When Zr3InC (space group Pm-3m) is calculated with r²SCAN, the volume is 19 Å³/atom.
We ran r2SCAN+rVV10 on Tl3PmCl6 (space group P21/c) and found that its bulk modulus is 19 GPa.